Computed values

## bare Ru(0001), H2 adsorbed on a full inhibitor layer of methanesulfonic acid (bound by MeSO3H → CH3SO3* + ½ H2; 5.7 per nm²), 1.57 nm² cell
r²SCAN+rVV10 results
remark: this method missed its lab check on layers' densities and losses; the reference surface relaxed to a lower form
molecular adsorption energy (negative if bound): -0.77 eV

## clean germanium (001) 2×1 surface under an equibiaxial in-plane strain of −3.0%, reaction SiH2Cl2(g) → SiHCl2* + H* (dissociative adsorption) at the two atoms of one dimer (bare Ge and bare Ge), slab model with a 2.41 nm² lateral cell
r²SCAN+rVV10 results
remark: this method missed its lab check on barriers
activation barrier (from the adsorbed state): 0.58 eV
transition-state energy (relative to the separated reactants): 0.14 eV
reverse barrier: 1.90 eV
overall barrier (largest rise from any state to a later one): 0.58 eV

## amorphous InGaZnO$_{4}$ (a-InGaZnO$_{4}$), In atom (bonded to 5 O and 1 H; to 6 O without the defect; 1.90 Å from the defect) at interstitial H (charge -1; as H on metal; nearest metals In at 1.9 Å, In at 1.9 Å, Ga at 2.8 Å, Ga at 2.8 Å and Zn at 3.2 Å)
HSE06 on r²SCAN geometries results
remark: such values missed their lab check, which had only other elements; a learned potential made the glass; usually not the lowest form at this charge; includes a lasting rearrangement of the glass
quadrupole coupling C_Q of ¹¹⁵In: -80 MHz

## gaseous AlH2(CF3), name: dihydrido(trifluoromethyl)aluminium
CCSD(T)//ωB97X-D3(BJ) results
vertical ionization energy: 11.58 eV

## gaseous CFI2⁻, singlet, anion of: fluorodiiodomethyl radical
ωB97X-D3(BJ) results
harmonic wavenumber (mode 1 of 6 in ascending order): 87 cm-1
harmonic wavenumber (mode 2 of 6 in ascending order): 192 cm-1
harmonic wavenumber (mode 3 of 6 in ascending order): 239 cm-1
harmonic wavenumber (mode 4 of 6 in ascending order): 470 cm-1
harmonic wavenumber (mode 5 of 6 in ascending order): 475 cm-1
harmonic wavenumber (mode 6 of 6 in ascending order): 975 cm-1

## 4H-SiC (space group P6₃mc) in which Te replaces 6.25% of the Si atoms (3.0×10²¹ cm⁻³), charge-neutral periodic doping, quasicubic site bonded to 4 carbon atoms, cell fixed to the undoped r2SCAN lattice, dopant site symmetry m, no spin-orbit interaction
TASK on r²SCAN geometries results
remark: not checked against measurements; its carriers are neither clearly free nor bound
shift of the valence band edge on doping (aligned at the host's cores): -0.134 eV
spectral weight kept by the valence band edge: 92 %
share of the valence band edge on Te: 2.3 %

## initially bare TiN(100), after replacing 5.6 N per nm² by 3 Cl each, 0.71 nm² cell
rev-vdW-DF2//r²SCAN+rVV10 results
remark: a rebuilt layer, which a real surface needn't reach
work function: 5.55 eV
change in work function from the unmodified surface: 2.36 eV

## Sb-doped SiGe (F-43m, 8.7×10²⁰ cm⁻³, 3.7% of Si sites substituted), ordered alloy, periodic dopants in charge state q = 0, undoped lattice parameters from r2SCAN, w/o SOC
LAK on r²SCAN geometries results
remark: not checked against measurements
Fermi level above the conduction band edge: 0.252 eV

## interstitial La in OH-containing a-SiO$_{2}$ at one OH group per six Si, averaged over the lowest-energy site in each cell
HSE06 on r²SCAN geometries results
remark: not checked against measurements; the glass is a bond-switching model
transition level above valence band (+3/+1): 2.58 eV
transition level above valence band (+1/0): 6.83 eV

## α-GaN, (Ge$_{\mathrm{Ga}}$ + H$_{\mathrm{i}}$) complex, net magnetization 1 μB (q = +1), 0 μB (q = 0), metastable geometry for q = +1
HISS results
remark: one charge is never the lowest (negative U); the pair isn't bound at some charges; such values missed their lab check
vertical emission energy if radiative (electron capture at charge +1): 0.97 eV
vertical photoionization energy (electron release from charge 0): 3.56 eV
vertical emission energy if radiative (hole capture at charge 0): 0.50 eV
vertical photoionization energy (hole release from charge +1): 3.09 eV

## amorphous SiO$_{2}$ network averaging 1/6 OH group per Si atom (model stoichiometry Si$_{36}$O$_{75}$H$_{6}$), reaction Si-O + H2 → Si-H + H-O of one molecule with one Si-O bond, one 1.61 Å bond taken as typical, in a 157° Si–O–Si linkage with 4 O on the attacked Si and 2 Si on the leaving-group O, once the product has formed
r²SCAN+rVV10 results
remark: the glass is a bond-switching model
distance from the attacked Si to the leaving O: 3.18 Å
distance from the attacked Si to the molecule's attacking H: 1.46 Å
distance from the molecule's attacking H to the transferred H: 3.33 Å
distance from the leaving O to the transferred H: 0.97 Å

## isolated neutral Si–Kr atom pair, lowest state found, φ defined by V(r) = (Z_1Z_2e²/4πε_0r)φ(r)
scalar-relativistic r²SCAN results
remark: not checked against measurements
screening function (1.8 Å apart): 0.00116
screening function (2 Å apart): 0.000566
screening function (2.2 Å apart): 0.000256
screening function (2.4 Å apart): 9.62e-05
screening function (2.6 Å apart): 1.71e-05
screening function (2.8 Å apart): -1.91e-05

## Ni substituting for Al at the metastable form of the coincidence interface of NiAl(110) with N-terminated wurtzite AlN(000-1), antisite coverage of 1 per 0.93 nm², lattice matching 8:11 (surface cells), θ = 12.4°, ε(AlN) = 3.7%, -2.7%
RPBE results
remark: not checked against measurements; an idealized interface, with no sites tried inside the AlN; the clean interface may be only metastable
segregation energy from a substitutional site in bulk NiAl (negative if bound) (most stable site): -0.49 eV

## monoclinic HfO$_{2}$ [P2$_{1}$/c], Al$_{\mathrm{Hf}}$, [defect] = 1×10²⁰ cm⁻³, q = +1, ignoring scattering from mobile carriers
r²SCAN + T-matrix and Boltzmann transport results
remark: this method missed its lab check on dopants that give free carriers; the host's anharmonic force constants fit less well than usual
mean phonon-defect scattering rate from the mass change alone (1.5 THz): 0.73 ns⁻¹
mean phonon-defect scattering rate from the mass change alone (2 THz): 2.2 ns⁻¹
mean phonon-defect scattering rate from the mass change alone (3 THz): 13 ns⁻¹
mean phonon-defect scattering rate from the mass change alone (4 THz): 37 ns⁻¹
mean phonon-defect scattering rate from the mass change alone (6 THz): 51 ns⁻¹
mean phonon-defect scattering rate from the mass change alone (8 THz): 19 ns⁻¹

## reaction NbOCl$_{2}$(g) + e⁻ → NbCl$_{2}$(g) + O⁻(g)
PBE0-D3(BJ)//ωB97X-D3(BJ) results
remark: not checked against measurements
thermochemical threshold energy at 0 K: 5.75 eV

## amorphous Ga$_{2}$O$_{3}$ (a-Ga$_{2}$O$_{3}$), Ga atom (bonded to 4 O; 3.96 Å from the defect) at an O vacancy (charge 0; the missing O was bonded to 3 Ga; nearest metals Ga at 1.3 Å, Ga at 1.7 Å, Ga at 2.4 Å, Ga at 3.3 Å and Ga at 3.7 Å)
r²SCAN results
remark: not checked against measurements; a learned potential made the glass; with the core hole its sign may differ
initial-state Ga 1s binding-energy shift (relative to its element's mean in the defect-free film): 0.20 eV
initial-state Ga 1s binding-energy shift (relative to the same atom without the defect): -0.01 eV

## rutile TiO2 with 2 N for O and 1 O vacancy in 16 formula units, lowest arrangement found, stress-free, space group Cm, the ideal rutile cell's axes a ≤ b
GGA-PBEsol results
remark: not checked against measurements; the cell is polar, so this may be a frozen ferroelectric's response; undoped rutile TiO2 comes out much too soft; includes local shifts around the defects
ionic polarization from formal charges: 12.8 μC/cm²

## free-standing h-BN monolayer with one B vacancy, the 3 atoms bordering it swapped for O, plus one Li adatom, at the first-order saddle point of the penetration path
r²SCAN+rVV10 results
distance from the sheet's mid-plane: 0.01 Å
Bader charge of Li: 0.87 e
Hirshfeld moment of Li: 0.18 μB
net spin moment: 1 μB
shortest Li-O distance: 1.65 Å
deformation energy of the sheet: 0.49 eV

## Ni$_{3}$Si [Pm$\bar{3}$m], bound F–vacancy pair, with the vacancy on the Si site,, F coordinated by 12 Ni
r²SCAN results
remark: rough, from a coarse k-mesh
relaxation volume: 1.8 Å³

## vacancy-compensated Fe-doped Hf$_{0.5}$Zr$_{0.5}$O$_{2}$ (monoclinic, P21/c) with 12.5% Fe on cation sites and 3.12% vacancies on O sites, fully relaxed, single Hf$_{14}$Zr$_{14}$Fe$_{4}$O$_{62}$ SQS
LDA results
remark: not checked against measurements
energy relative to the polar Pca21 phase: -41.0 meV per formula unit

## perovskite SrTiO$_{3}$ with 1 Sr replaced by Zn in a supercell of 4 formula units, stress-free, space group Pm
DD-PBE0 on r²SCAN+rVV10 geometries results
remark: not checked against measurements
theoretical band gap: 3.9 eV

## gaseous MoBr, name: molybdenum monobromide
ωB97M-V without VV10//ωB97X-D3(BJ) results
dipole moment: 5.04 D

## electron-induced loss of a singly charged hydrogen cation from gas-phase AlH(NH$_{2}$) leaving neutral Al(NH$_{2}$) and 2 free electrons
ωB97M-V//ωB97X-D3(BJ) results
remark: not checked against measurements
thermochemical threshold energy at 0 K: 15.05 eV

## 4H-SiC(0001), with one H on each top Si atom, after adsorbing 6.1 O per nm², removal of one surface atom as Si(g), periodic surface cell, 0.98 nm² in area
rev-vdW-DF2//r²SCAN+rVV10 results
remark: not checked against measurements; a rebuilt layer, which a real surface needn't reach; an upper bound; on the hexagonally stacked one of this polytype's two terraces; this coverage is unstable against its neighbours, or a lower structure was missed
removal energy (at the easiest site found, with any ligands taken from the surface): 10.98 eV

## reaction WCp2* → W(cyclo[CCHCHCHCH])(Cp)* + H* on W(110)
optB88-vdW//rev-vdW-DF2 results
remark: this method puts whole depositions too far uphill
reaction energy (each species adsorbed separately): -0.79 eV

## Mo(C$_{2}$H$_{5}$)Cl$_{4}$(ads) → Mo(C$_{2}$H$_{4}$)Cl$_{4}$(ads) + H(ads) on the Mo(110) surface
harmonic transition-state theory on rev-vdW-DF2 results
remark: this method missed its lab check on barriers; only an estimate, as no saddle converged; a reactant or product has no intact minimum
log10 of the backward rate constant in s⁻¹ (300 °C, per site at unit coverages): 3.4

## amorphous indium gallium zinc oxide with an atomic ratio of In:Ga:Zn = 2:1:1, O atom (bonded to 2 In, 1 Ga and 1 Zn at 1.87 to 2.54 Å), defect-free quenched configuration #3
LAK on r²SCAN geometries results
remark: such values missed their lab check; a learned potential made the glass
quadrupole coupling C_Q of ¹⁷O: 3.21 MHz

## gaseous Ni(OAc), name: (acetato)nickel
CCSD(T)//ωB97X-D3(BJ) results
remark: not checked against measurements
vertical ionization energy: 8.29 eV
adiabatic ionization energy: 8.07 eV
vertical electron affinity: 0.64 eV

## YAl$_{3}$N$_{4}$ [Cm], Ge$_{\mathrm{Y}}$, chemically ordered alloy
r²SCAN with HSE06 band edges results
remark: this method missed its lab check
highest stable charge: 1 e
lowest stable charge: 0.00 e

## α-Si3N4 [P31c], Sr on Si's site, on the 6c site with 4 N neighbours at a mean 1.74 Å
DD-RSH-CAM results
remark: a charge may not be stable
emission width at 300 K (electron capture at charge -1): 0.74 eV

## CaPtGa [Pnma], relaxed using the r2SCAN functional, b the shortest axis and c the longest
HSE06 + Boltzmann transport with a constant relaxation time results
remark: the same calculation in r2SCAN missed its lab check on Hall coefficients for a constant mean free path; the mean Hall coefficient's sign depends on the scattering that is assumed; so anisotropic that a polycrystal's value can lie far from the mean
ordinary weak-field Hall coefficient at 295 K (negative if electron-like) (field along a): 1.75 ×10⁻¹⁰ m³/C
ordinary weak-field Hall coefficient at 295 K (negative if electron-like) (field along b): -0.348 ×10⁻¹⁰ m³/C
ordinary weak-field Hall coefficient at 295 K (negative if electron-like) (field along c): 0.913 ×10⁻¹⁰ m³/C
ordinary weak-field Hall coefficient at 295 K (negative if electron-like) (averaged over directions): 0.771 ×10⁻¹⁰ m³/C

## (2×1) Si(001) with H termination everywhere else, band of the twist of SiH2 bonded to Ge and Si (mixed with the rock of SiH3 bonded to Si; wag of SiH2 bonded to Ge and Si; one mode per cell) at the reacting site after the step Si2H6(g) → Si2H5* + H* (at the two atoms of one dimer (bare Si and bare Ge)), computational cell 2.4 nm² in area
rev-vdW-DF2 results
remark: the product may have lower forms
harmonic wavenumber: 639 cm-1